r2SCAN molecular dynamics run on Ge(100)-(2×1), with one SH and one H on each dimer, and every SH on the same side of the row, recoil ejection of Ge(SH) from the surface, COM kick to Ge(SH) along the outward normal, E_recoil = 6.926 eV, 3 Ge-Ge bonds to slab, group's Ge at depth 2.38 Å from topmost atom, A_cell = 1.28 nm², T = 0 K, one run finished: Δz(Ge(SH), t = 173.52 fs) = 3.52 Å, Δz(Ge(SH), t = 219.72 fs) = 4.01 Å